Ba2CaPd3Bi4 [P-4m2] by r2SCAN+rVV10 (remark: metallic, and in good metals electrons carry most of the heat) => ratio of bulk modulus to shear modulus 2.87, P-wave velocity VP 3.14 km s⁻¹, shear wave velocity 1.53 km s⁻¹, average sound velocity 1.72 km s⁻¹, Debye temperature 168 K, κL,min 0.37 W/m·K